First-principles data

PW6B95-D3(BJ)//ωB97X-D3(BJ) run on product complex of the gas-phase protolysis Al(CH3CH(CH3)O)(CH3)2 + HI → Al(CH3)2I + CH3CH(CH3)OH, singlet state (remark: not checked against measurements) finished: enthalpy relative to the separated reactants at 298 K = -120.2 kJ/mol
PW6B95-D3(BJ)//ωB97X-D3(BJ) run on reactant-complex minimum on the gas-phase potential energy surface for the protolysis TiBr4 + CH3CH(CH3)OH → Ti(CH3CH(CH3)O)Br3 + HBr, singlet state (remark: not checked against measurements) finished: enthalpy relative to the separated reactants at 298 K = -52.7 kJ/mol
ωB97M-V//ωB97X-D3(BJ) run on the reactant complex of the gas-phase protolysis NbF5 + (CH3)2NNH2 → Nb(CH3N(CH3)NH)F4 + HF, singlet (remark: not checked against measurements) finished: enthalpy relative to the separated reactants at 298 K = -129.5 kJ/mol
PBE0-D3(BJ)//ωB97X-D3(BJ) run on the product complex of the gas-phase ligand exchange AlH(CH3)2 + BCl3 → AlH(CH3)Cl + BCl2CH3, singlet (remark: not checked against measurements) finished: enthalpy relative to the separated reactants at 298 K = -218.4 kJ/mol
r2SCAN-D4//ωB97X-D3(BJ) run on reactant complex of the gas-phase abstraction Ru(C2H5)Cp(CO)2 + OH → Ru(C2H4)Cp(CO)2 + H2O, multiplicity: doublet (remark: not checked against measurements) finished: enthalpy relative to the separated reactants at 298 K = -16.6 kJ/mol
r2SCAN-D4//ωB97X-D3(BJ) run on reactant complex of the gas-phase reaction Ru(EtCp)2 + Si(OH)(NH2)3 → Ru(OSi(NH2)3)(EtCp) + EtCpH, singlet; second reactant: a molecular model of a silanol on nitride; surface modeled: silicon nitride; EtCpH: 1-ethylcyclopentadiene (remark: not checked against measurements) finished: enthalpy relative to the separated reactants at 298 K = -33.9 kJ/mol
r2SCAN-D4//ωB97X-D3(BJ) run on reactant-complex minimum on the gas-phase potential energy surface for the protolysis TiI4 + HN(CH3)2 → Ti(N(CH3)2)I3 + HI, singlet state (remark: not checked against measurements) finished: enthalpy relative to the separated reactants at 298 K = -57.2 kJ/mol
PW6B95-D3(BJ)//ωB97X-D3(BJ) run on reactant complex (RC) for Si(CH3)3(OCH3) + Si(NH2)(OSiH3)3 → Si(CH3)3(NH2) + Si(OCH3)(OSiH3)3 in the gas phase, singlet; second reactant: a molecular model of an amino group on oxide; surface modeled: silicon oxynitride (remark: not checked against measurements) finished: enthalpy relative to the separated reactants at 298 K = -32.5 kJ/mol
PBE0-D3(BJ)//ωB97X-D3(BJ) run on the reactant complex of the gas-phase silylation IrCl3 + Si2H6 → Ir(SiH3)Cl2 + SiH3Cl, triplet (remark: not checked against measurements; strong spin-orbit coupling is left out) finished: enthalpy relative to the separated reactants at 298 K = -138.5 kJ/mol
ωB97M-V//ωB97X-D3(BJ) run on reactant complex of the gas-phase protolysis MoCp(CO)2(NO) + HCOOH → Mo(HCOO)(CO)2(NO) + CpH, singlet state (remark: not checked against measurements) finished: enthalpy relative to the separated reactants at 298 K = -28.6 kJ/mol
r2SCAN-D4//ωB97X-D3(BJ) run on the reactant complex of the gas-phase reaction MoCl5 + Si(OH)(CH3)(OSiH3)2 → Mo(OSi(CH3)(OSiH3)2)Cl4 + HCl, doublet; second reactant: a molecular model of a silanol beside a methyl; surface modeled: a low-k organosilicate (remark: not checked against measurements) finished: enthalpy relative to the separated reactants at 298 K = -68.8 kJ/mol
PW6B95-D3(BJ)//ωB97X-D3(BJ) run on reactant complex of the gas-phase oxidative addition Mo(CH2CHCH2)Cp(CO) + SiH4 → MoH(CH2CHCH2)(SiH3)Cp(CO), singlet state (remark: not checked against measurements) finished: enthalpy relative to the separated reactants at 298 K = -7.3 kJ/mol
r2SCAN-D4//ωB97X-D3(BJ) run on product complex for the gas-phase ligand-exchange reaction PtF6 + AlH(CH3)2 → PtHF5 + Al(CH3)2F, multiplicity = 3 (remark: not checked against measurements; strong spin-orbit coupling is left out) finished: enthalpy relative to the separated reactants at 298 K = -557.1 kJ/mol
ωB97M-V//ωB97X-D3(BJ) run on the reactant complex of the gas-phase silylation AlH(CH3)2 + SiH2Cl2 → Al(SiHCl2)(CH3)2 + H2, singlet (remark: not checked against measurements) finished: enthalpy relative to the separated reactants at 298 K = -30.5 kJ/mol
ωB97M-V//ωB97X-D3(BJ) run on the reactant complex of the gas-phase reaction MoOCl4 + Si(O)(OSiH3)2 → MoO(OSiCl(OSiH3)2)Cl3, singlet; second reactant: a molecular model of a silanone, which is an Si=O; surface modeled: silica (remark: not checked against measurements) finished: enthalpy relative to the separated reactants at 298 K = -72.0 kJ/mol
PBE0-D3(BJ)//ωB97X-D3(BJ) (ωB97X-V for some structures) run on product complex for the gas-phase ligand-exchange reaction MoCl5 + AlH3 → MoHCl4 + AlH2Cl, multiplicity: doublet (remark: not checked against measurements) finished: enthalpy relative to the separated reactants at 298 K = -257.5 kJ/mol
PW6B95-D3(BJ)//ωB97X-D3(BJ) run on the reactant complex of the gas-phase oxidative addition NiCl2 + SiH4 → NiH(SiH3)Cl2, triplet (remark: not checked against measurements) finished: enthalpy relative to the separated reactants at 298 K = -25.8 kJ/mol
r2SCAN-D4//ωB97X-D3(BJ) run on reactant-complex minimum on the gas-phase potential energy surface for the protolysis TiF4 + HN(CH3)2 → Ti(N(CH3)2)F3 + HF, singlet state (remark: not checked against measurements) finished: enthalpy relative to the separated reactants at 298 K = -93.5 kJ/mol
r2SCAN-D4//ωB97X-D3(BJ) run on product complex of the gas-phase reaction Hf(CH3O)(MeCp)2(CH3) + Si(NH2)4 → Hf(MeCp)2(CH3)(NH2) + Si(NH2)3(OCH3), singlet; second reactant: a molecular model of an amino group; surface modeled: silicon nitride (remark: not checked against measurements) finished: enthalpy relative to the separated reactants at 298 K = -15.4 kJ/mol
ωB97M-V//ωB97X-D3(BJ) run on intermediate complex in the ligand exchange MoO2F2 + AlH(CH3)2 → MoH(O)2F + Al(CH3)2F in the gas phase, S = 0, new bonds formed and old bonds not yet broken (remark: not checked against measurements) finished: enthalpy relative to the separated reactants at 298 K = -137.7 kJ/mol
ωB97M-V//ωB97X-D3(BJ) run on product complex of the gas-phase reaction Si(CH3)3(NHSi(CH3)3) + SiF(OH)(OSiH3)2 → Si(CH3)3(OSiF(OSiH3)2) + Si(CH3)3(NH2), singlet; second reactant: a molecular model of a silanol beside a fluoride; surface modeled: silica (remark: not checked against measurements) finished: enthalpy relative to the separated reactants at 298 K = -89.8 kJ/mol
ωB97M-V//ωB97X-D3(BJ) run on the product complex of the gas-phase protolysis Rh(acac)3 + HI → Rh(acac)2I + Hacac, singlet; Hacac: acetylacetone (enol), acac: acetylacetonate (remark: not checked against measurements) finished: enthalpy relative to the separated reactants at 298 K = -58.6 kJ/mol
ωB97M-V//ωB97X-D3(BJ) run on intermediate complex in the ligand exchange Al(CH3)3 + AlI3 → Al(CH3)2I + Al(CH3)I2 in the gas phase, S = 0, new bonds formed and old bonds not yet broken (remark: not checked against measurements) finished: enthalpy relative to the separated reactants at 298 K = -105.6 kJ/mol
PW6B95-D3(BJ)//ωB97X-D3(BJ) run on reactant complex of the gas-phase ligand exchange Mo(CH2CHCH2)Cp(CO)2 + Al(CH3)3 → Mo(CH2CHCH2)(CH3)(CO)2 + Al(CH3)2Cp, singlet state (remark: not checked against measurements) finished: enthalpy relative to the separated reactants at 298 K = -50.8 kJ/mol